Calculated properties

MACE-MPA-0 (machine-learned potential) predicts that TiHfCN [Pm, monoclinic] (+1.6% uniaxial strain along [001]) has a V/N of 11.2 Å³ per atom.